DFT results

compound	symmetry	method	result
Zr2MnCoIr2Al2	No. 115	r2SCAN	Zr local moment -0.05 Bohr magnetons; Mn local moment 3.77 Bohr magnetons; Co local moment -1.68 Bohr magnetons
C8H8B2F4	P21/c	r2SCAN+rVV10	elastic constant C44 9.5 GPa; elastic constant C55 9.0 GPa; elastic constant C66 6.7 GPa; elastic constant C15 1.8 GPa; elastic constant C25 -2.1 GPa; elastic constant C35 1.4 GPa
LaPt3Au2	No. 191	r2SCAN	width of the energy range where the principal components of Re ε differ in sign 0.00 eV; absorptive part ε_2 of the interband dielectric function averaged from 800 to 2500 nm 36
TiMo2	No. 139	r2SCAN	absorption cross section per unit volume of a small sphere in water from 400 to 700 nm 9.6 μm²/μm³; absorption cross section per unit volume of a small sphere in water from 700 to 1350 nm 3.7 μm²/μm³